Y2FeCrO6 (P21/c) was studied in r2SCAN+U, where its volume equals 11.1 Å³/atom. Within DFT-r2SCAN, NaCl-type lanthanum monoxide is found to have a resistivity at 300 K of a square wire 8 nm wide in r2SCAN, with any correction for spin-orbit coupling of 41.0 μΩ cm, a Drude lifetime of the electrons at 300 K in r2SCAN, with any correction for spin-orbit coupling of 3.4 fs, a phonon-limited resistivity at 77 K by Ziman's formula in r2SCAN, with any correction for spin-orbit coupling of 5.30 μΩ cm, a plasma energy in r2SCAN, with any correction for spin-orbit coupling of 6.67 eV, a rise of the phonon-limited resistivity with temperature at 300 K in r2SCAN, with any correction for spin-orbit coupling of 0.365 % per K and a ratio of the highest to the lowest resistivity by direction in r2SCAN, with any correction for spin-orbit coupling of 1.00. Ga<sub>4</sub>GeO<sub>7</sub> (Pmn2<sub>1</sub>, #31) was studied in DFT-HSE06, where its lattice thermal conductivity in its best direction at 300 K by the Boltzmann equation in HSE06 equals 3.95 W/(m K). Within AMSET without the carriers' screening of phonons (r2SCAN's bands fitted to HSE06's, with spin-orbit coupling), BeGeAs2 (I-42d) is found to have a share of polar phonons in the pure crystal's scattering of holes at 600 K of 82 %, a ratio of the best axis's peak power factor with holes at 600 K by AMSET to the worst axis's at that doping of 1.0, a peak power factor with holes at 600 K by AMSET along the best axis of 47.9 μW/(cm K²), a conductivity with 10¹⁹ holes per cm³ at 600 K by AMSET of 190 S/cm and a mobility with 10¹⁹ holes per cm³ at 600 K by AMSET of 118 cm²/(V s). Within linear response in r2SCAN, YCuSi<sub>2</sub> (C2/m, #12) (spin-orbit: if heavy) is found to have an electron-phonon coupling λ in r2SCAN, with any correction for spin-orbit coupling of 0.22. Within r2SCAN with independent particles and HSE06's gap, at 589 nm, manganese metagermanate ilmenite is found to have a birefringence at 589 nm, if that lies below the direct gap of 0.022 and a refractive index at 589 nm, if that lies below the direct gap of 1.98. Ba<sub>3</sub>Sr<sub>5</sub>MnTi<sub>7</sub>O<sub>24</sub> (Cm, #8) was studied in r2SCAN+U, where its formation energy equals -3.32 eV/atom. gallium oxide (Pbcn, #60) was studied in DFT-r2SCAN, where its density equals 6.63 g/cm³, its energy above competing phases equals 77 meV/atom and its cohesive energy equals 4.85 eV/atom. When Ga2O3 (C2/m) is measured, the cohesive energy is 4.94 eV per atom (heats of formation). When Ga2O3 (α, R-3c) is measured, the density is 6.48 g/cm³ (293 K). Sn2SiTe6 (C2/c) was studied in Boltzmann equation in r2SCAN+rVV10, where its share of the lattice thermal conductivity that is tunnelling between modes at 300 K by the Boltzmann equation in r2SCAN equals 17.21 %, its ratio of the best direction's lattice thermal conductivity to the worst's at 300 K by the Boltzmann equation in r2SCAN equals 1.55, its lattice thermal conductivity in its worst direction at 300 K by the Boltzmann equation in r2SCAN equals 0.43 W/(m K), its mean width of the phonons, as a share of their frequency, at 300 K by the Boltzmann equation in r2SCAN equals 2.42 % and its mean lattice thermal conductivity at 300 K by the Boltzmann equation in r2SCAN equals 0.52 W/(m K). Ca<sub>2</sub>Ni<sub>2</sub>In (Cmmm, #65) was studied in DFT-r2SCAN (remark: the magnetic order is undecided), where its largest atomic moment equals 0.12 μB, its magnetisation equals 0.02 T, its size of the spin polarisation at Fermi level equals 6 % and its lead of parallel spins over the best other order equals 0.0 meV per magnetic atom. Within DFT-HSE06, half-Heusler ThRhSb is found to have a net magnetic moment of 0.00 μB/atom. Within r2SCAN+U, Mg(IO3)2 (P21) is found to have a shear modulus of 23 GPa and a Young's modulus of 57 GPa. Within r2SCAN+U, with HSE06's ε∞, Cu2CoSiO5 (C2/m) is found to have a static dielectric constant of 7.8. SrCa3Sn4O12 (Pm) was studied in DFT-HSE06, where its formation energy equals -2.29 eV/atom. Sr2MnHfO6 (I4/m) was studied in r2SCAN+U, where its free path beyond which half of the heat is carried at 300 K by the Boltzmann equation in r2SCAN+U equals 3.0 nm and its share of the heat-carrying phonons' scattering that is by four-phonon collisions at 300 K by the Boltzmann equation in r2SCAN+U equals 15.6 %. The (100) facet of sodium gallate (Pna2<sub>1</sub>, #33) was studied in DFT-r2SCAN, where its surface energy equals 1.10 J/m2. ScTiNi2Sn2 (R3m) was studied in DFT-r2SCAN, where its density equals 6.82 g/cm³, its energy above competing phases equals 6 meV/atom, its cohesive energy equals 4.70 eV/atom and its states at Fermi level equals 0.55 per eV per atom. TiW<sub>2</sub>O<sub>8</sub> (C2/c, #15) was studied in DFT-HSE06, where its calculated least direct gap equals 4.01 eV. Within DFT-r2SCAN, palladium(II) selenide (P4<sub>2</sub>/m, #84) is found to have a mean absorption of a small sphere in water from 400 to 700 nm of 13.9 μm² per μm³. Within DFT-r2SCAN, Pr<sub>2</sub>Au<sub>3</sub>Sb (Pmm2, #25) is found to have a density of 11.02 g/cm³, an energy above competing phases of 76 meV/atom and a states at Fermi level of 0.49 per eV per atom. NdZnAsO (P4/nmm) was studied in DFT-HSE06 (remark: 4f moments left out), where its net magnetic moment equals 0.00 μB/atom. Fe5Co4 (I4/mmm) (u: 6.2, double counting: fixed, bands: r2scan, kelvin: 600) was studied in r2SCAN+DMFT at 600 K with U = 6.2 eV and a fixed double counting, where its resistivity's change with a tenth of the assumed scattering rate equals 8 %, its paramagnet's power factor at 600 K by DMFT equals 0.4 μW/(cm K²) and its paramagnet's electronic thermal conductivity at 600 K by DMFT equals 18.6 W/(m K). Within Boltzmann equation in the hybrid HSE06, defect chalcopyrite zinc gallium telluride (I-4, #82) is found to have a ratio of the best direction's lattice thermal conductivity to the worst's at 300 K by the Boltzmann equation in HSE06 of 1.23, a lattice thermal conductivity in its worst direction at 300 K by the Boltzmann equation in HSE06 of 4.88 W/(m K), a mean width of the phonons, as a share of their frequency, in HSE06 at 300 K of 0.8 % and a mean lattice thermal conductivity at 300 K by the Boltzmann equation in HSE06 of 5.25 W/(m K). HfOSe (P213) was studied in DFT-r2SCAN, where its volume equals 16.3 Å³/atom.